Simulation summary

1. intermetallic BaPtGa(001) (P2_13, cubic), film thickness 10.2 Å: PBEsol surface energy 0.83 J/m²
2. tin zirconium selenide (Sn2Zr3Se8) (C2/m, monoclinic), (110) surface, film thickness 13.3 Å: r2SCAN surface energy 0.36 J/m²
3. intermetallic Ru4RhPt3(110) (P4mm, tetragonal), film thickness 9.5 Å: HSE06 (remark: doubtful: it includes the strain energy of another functional's geometry) surface energy 2.80 J/m²
4. intermetallic Pt5Al(100) (C2/m, monoclinic), film thickness 5.7 Å: PBEsol surface energy 1.88 J/m²
5. intermetallic Au4Cu5Zn(100) (C2/m, monoclinic), film thickness 13.4 Å: r2SCAN surface energy 1.28 J/m²
6. intermetallic W6Mo(100) (I4/mmm, tetragonal), film thickness 7.9 Å: PET-MAD-S 1.6 (machine-learned potential) surface energy 4.17 J/m²
7. Cd2Hg3STe4 (Cm), (010) surface, 4.5 Å film: r2SCAN surface energy 0.16 J/m²
8. copper indium antimonide (Cu2In2Sb) (C2/m, monoclinic), (110) surface, film thickness 10.5 Å: LDA (remark: doubtful: it includes the strain energy of another functional's geometry) surface energy 0.42 J/m²
9. tantalum molybdenum nitride (Ta3MoN4) (P2/m, monoclinic), (110) surface, film thickness 12.5 Å: PBEsol surface energy 2.43 J/m²
10. ScGe2 (scandium digermanide) (Cmcm, orthorhombic), (001) surface, film thickness 7.6 Å: HSE06 (remark: doubtful: it includes the strain energy of another functional's geometry) surface energy 1.18 J/m²
11. intermetallic MoCuAl4(101) (P4/mmm, tetragonal), film thickness 6.7 Å: r2SCAN (remark: doubtful: the cells may differ in a second way, such as a distortion that only some of them made, so their differences needn't come from the stated change) surface energy 1.07 J/m²
12. rutile-type ruthenium oxide(110), film thickness 15.8 Å: MACE-MPA-0 (machine-learned potential) surface energy 1.09 J/m²
13. SrMg2PtSi (I4mm), (100) surface, 11.0 Å film: PET-OMat-S (machine-learned potential) surface energy 0.91 J/m²
14. Cd2 Hg1 S2 Se1(010) (Imm2, orthorhombic), film thickness 6.3 Å: HSE06 surface energy 0.33 J/m²
15. intermetallic HfRhCoGa(110) (F-43m, cubic), film thickness 8.6 Å: PBEsol surface energy 1.88 J/m²
16. intermetallic NbNi8(100) (I4/mmm, tetragonal), film thickness 15.0 Å: MACE-MPA-0 (machine-learned potential) surface energy 2.42 J/m²
17. intermetallic Co4Pt4Ni(110) (I4/mmm, tetragonal), film thickness 11.2 Å: vdW-DF-C09 (remark: doubtful: it includes the strain energy of another functional's geometry) surface energy 3.12 J/m²
18. nickel copper fluoride (NiCuF6) (R-3, rhombohedral), (11-20) surface, film thickness 9.7 Å: r2SCAN (remark: doubtful) surface energy 0.77 J/m²
19. intermetallic Fe4Co3(100) (I4/mmm, tetragonal), film thickness 5.6 Å: MACE-MPA-0 (machine-learned potential) surface energy 2.58 J/m²
20. RhPt2Al3 (P4/mmm), (110) surface, 10.3 Å film: HSE06 (remark: doubtful: it includes the strain energy of another functional's geometry) surface energy 1.43 J/m²
21. intermetallic TiNb2Ru3(110) (P4/mmm, tetragonal), film thickness 10.7 Å: MS0 (remark: doubtful: it includes the strain energy of another functional's geometry) surface energy 2.47 J/m²
22. nickel hafnium arsenide (NiHfAs2) (Pnma, orthorhombic), (001) surface, film thickness 13.0 Å: r2SCAN surface energy 1.30 J/m²
23. Ba2TlPCl2 (P-6m2), (11-20) surface, 6.7 Å film: PET-OMAD-S (machine-learned potential) surface energy 0.37 J/m²
24. PdNi2Sn4 (C2/m), (001) surface, 5.1 Å film: PBEsol surface energy 1.07 J/m²
25. Hf2AlN MAX phase(11-20), film thickness 7.9 Å: optB86b-vdW (remark: doubtful: it includes the strain energy of another functional's geometry) surface energy 2.37 J/m²
26. intermetallic Au3CuGa2(001) (Pmmn, orthorhombic), film thickness 10.8 Å: r2SCAN surface energy 0.84 J/m²
27. intermetallic Y3AuZn2(110) (P4/mmm, tetragonal), film thickness 10.0 Å: PET-OMat-S (machine-learned potential) surface energy 0.90 J/m²
28. RbGeO6I (P312), (11-20) surface, 5.1 Å film: r2SCAN surface energy 0.77 J/m²
29. intermetallic HfPd2Cu(110) (P4/mmm, tetragonal), film thickness 9.4 Å: r2SCAN+rVV10+SOC (remark: doubtful: it includes the strain energy of another functional's geometry) surface energy 1.80 J/m²
30. intermetallic PuRh3(111) (Pm-3m, cubic), film thickness 6.8 Å: PBEsol surface energy 2.09 J/m²
31. ordered AgTe0.5S0.5(100) (Cmc2_1, orthorhombic), film thickness 4.4 Å: HSE06 (remark: doubtful: it includes the strain energy of another functional's geometry) surface energy 0.18 J/m²
32. niobium aluminum boride (Nb4AlB) (P4/mcc, tetragonal), (101) surface, film thickness 3.9 Å: r2SCAN+rVV10 surface energy 2.72 J/m²